compound & space group & method & reciprocal of the direction-averaged inverse hole effective mass [mₑ] \\
\hline
Cd$_6$Zn$_4$S$_6$TeSe$_3$ & P1 & DFT (PBE) & 0.274 \\